Calculated properties

When an ordered monolayer of the alkene C8H7F9 (Si-H* + R-CH=CH2 → Si-CH2CH2R*, R = 1H,1H,2H,2H-perfluorohexyl) on Si(111), with one H on each top Si atom (3.13 molecules per nm², 2 per cell) is calculated with rev-vdW-DF2 (remark: this kind of calculation missed its lab check), the monolayer thickness (from the uncoated surface's top atom to the molecules', not counting H) is 9.2 Å.
When the reaction Si2Cl6* → 2 SiCl3* on Si-terminated NiSi2(111) precovered with 15.6 Ni per nm² (1.15 nm² cell) is calculated with RPBE//rev-vdW-DF2 (remark: only an estimate, as no saddle converged; further bonds break past the saddle; the top lies below the separated reactants or products), the reverse activation barrier from the separately adsorbed products is 2.07 eV and the energy of the transition state relative to the gas-phase reactant is 0.42 eV.
We ran r2SCAN+rVV10//rev-vdW-DF2 on the reaction Si2H6* → 2 SiH3* on Si-terminated tetragonal MoSi2(112) precovered with 3.6 (Cp) per nm² (1.65 nm² cell) (remark: the same calculation in rev-vdW-DF2 missed its lab check on clean surfaces' barriers; the layer rearranges into a higher form than its reference, and a lower one may exist; the barrier may be too high, as the path starts above the reactants' lowest state; the search may have missed a lower arrangement of the layer) and found that its reverse activation barrier from the separately adsorbed products is 2.17 eV.
We ran r2SCAN on HSE06 geometries on Ca at the Ga position adjacent to interstitial Li in gallium nitride (GaN) (charge +1, spin 1/2, about Cs symmetry, nucleus: Ga with 4 N at 1.91 to 2.00 Å, 2.0 Å from the atom with the most spin) and found that its quadrupole coupling eQVzz/h of ⁶⁹Ga is 26.7 MHz and its net spin on the atom (in its Voronoi cell) is -0.006 electrons.
When an extra antimony atom in phosphosilicate glass with a 1:8 P-to-Si ratio (defect charge +2, E_F at mid-gap, mean over cells (lowest-energy site in each)) is calculated with DD-PBE0 on r2SCAN geometries (remark: not checked against measurements; the glass is a bond-switching model), the solution energy (against a free Sb atom) is 0.46 eV.
When an O atom (bonded to 1 In and 2 Ga; 2.56 Å from the defect) at an O vacancy (charge 0; the missing O was bonded to 1 In and 2 Ga; nearest metals Ga at 1.3 Å, Ga at 1.4 Å, In at 2.6 Å, Ga at 3.3 Å and In at 3.7 Å) in a-InGaO (In:Ga = 1:5) is calculated with HSE06 on r2SCAN geometries (remark: such values missed their lab check; a learned potential made the glass), the quadrupole coupling C_Q of ¹⁷O is 6.06 MHz.
When W at the Hf position adjacent to Y at the Zr position in HZO (HfZrO₄) (Pc, No. 7) (ordered alloy, lowest-energy configuration for each charge state) is calculated with HSE06 (remark: not checked against measurements), the transition level above valence band (+1/0) is 3.19 eV, the pressure coefficient of the transition level's height above the valence band (+1/0) is -4 meV/GPa and the pressure coefficient of the transition level's depth below the conduction band (+1/0) is 15 meV/GPa.
We ran optB88-vdW//rev-vdW-DF2 on the reaction NiCp(NO)* → Ni(cyclo[CCHCHCHCH])(NO)* + H* on Al/Ni-terminated NiAl(110) precovered with 12.8 Al per nm² (supercell area of 0.94 nm²) (remark: the same calculation in rev-vdW-DF2 missed its lab check on clean surfaces' barriers; the surface itself rearranges; the barrier may be too low, as DFT didn't follow the whole path; it binds differently on the clean surface) and found that its energy of the transition state less that on the clean surface, both relative to the gas is -1.27 eV.
When an N atom (in C4H11N2Sb; bonded to 2 C and Sb; accepting an H bond from O) of the adsorbed product of the step O-Sb(NMe2)2* + H → O-Sb(NMe2)(NMeCH2)* + H2 (earlier: Sb(NMe2)3 binds at O-H and loses NMe2 as HNMe2) on α-cristobalite SiO2(101) with 4.9 single silanols per nm² (coverage 0.61 per nm²) is calculated with r2SCAN on r2SCAN+rVV10 geometries (remark: the product may have lower forms), the Bader charge of N (ground state) is -1.24 e.
We ran HSE06 on Ti at the Mg position in magnesium cadmium telluride (Mg₃CdTe₄) (P4̄3m, No. 215) (atomically ordered alloy) (remark: a charge may not be stable; this method missed its lab check) and found that its highest stable charge is 2 e.
We ran CCSD(T)//ωB97X-D3(BJ) on the gas-phase dissociation Ir(dmae) → Ir + dmae (dmae: 2-dimethylaminoethoxo) (remark: not checked against measurements) and found that its bond dissociation energy at 0 K is 3.66 eV.
We ran HSE06 ΔSCF on r2SCAN+rVV10 geometries on an F atom (bonded to Ti of the surface; one of 2 alike) of reacted XeF2 (split into Xe (with no bond to the surface) and 2 × F (on Ti)) on TiO₂(001) (anatase, hydroxylated, terminal OH at 4.7 nm⁻²) (adsorbed at a surface density of 0.78 × 10¹⁴ per cm²) (remark: not checked against measurements; the real surface's full reconstruction is left out; other products may be lower) and found that its core-level F 1s binding-energy shift (relative to F bonded to Xe in gaseous XeF2) is -1.80 eV.
We ran optB88-vdW//rev-vdW-DF2 on H atom transfer from adsorbed AlH(CH₃)₂ to the Al-terminated Ni₂Al₃(101̄1) surface, leaving Al(CH₃)₂* (remark: the same calculation in rev-vdW-DF2 missed its lab check) and found that its activation barrier from the adsorbed reactant is 0.64 eV and its energy of the transition state relative to the gas-phase reactant is -1.26 eV.
When an extra P atom in amorphous Cu50Zr50 (relaxed from the largest voids, mean over sites) is calculated with r2SCAN (remark: not checked against measurements; a learned potential made the glass; some hops end in hardly any well), the solution energy at the easiest hop's saddle (against bulk P) is -1.44 eV.
We ran r2SCAN on an additional Ta atom in F-doped silica glass (SiOF) with 7% F (charge state +1, averaged over cells) (remark: not checked against measurements; the glass is a bond-switching model; a saddle is unconfirmed; a lower path may be missing; an electronic state is unsure) and found that its barrier to migrate 10 Å from its lowest site is 3.59 eV.
We ran HSE06 on r2SCAN geometries on an O atom (neighbours Zn at 1.82 Å (which has 3 O), Zn at 1.98 Å (4 O), Zn at 2.03 Å (4 O), Zn at 2.03 Å (4 O); 3.03 Å from the defect) at an O vacancy (charge +2; the missing O was bonded to 5 Zn; nearest metals Zn at 2.3 Å, Zn at 2.3 Å, Zn at 2.4 Å, Zn at 2.6 Å and Zn at 2.7 Å) in amorphous Ga-Zn oxide (Ga:Zn = 1:5) (remark: such values missed their lab check; a learned potential made the glass; includes a lasting rearrangement of the glass) and found that its quadrupole coupling C_Q of ¹⁷O is 3.27 MHz and its field-gradient asymmetry η is 0.23.